First-principles data

monoclinic VSI (space group P21/m)
functional: r2SCAN+rVV10
calculated band gap: 0.06 eV

orthorhombic MnCrTe2 (space group Pmma)
functional: GGA-PBE
calculated band gap: 0.00 eV

Mn4GeS2 (space group I4/mmm)
functional: r²SCAN
calculated band gap: 0.89 eV

monoclinic YThTeBr5 (space group Pm)
functional: HSE
calculated band gap: 2.61 eV

cubic Li2PbYbF6 (space group Fm-3m)
functional: HSE
calculated band gap: 2.78 eV

Ni5U2O12 (space group R-3)
functional: HSE
calculated band gap: 0.00 eV

Ag3W3F22 (space group P4/m)
functional: r2SCAN+U
calculated band gap: 0.51 eV

SrBe4O5 (space group C2)
functional: r2SCANh
calculated band gap: 5.77 eV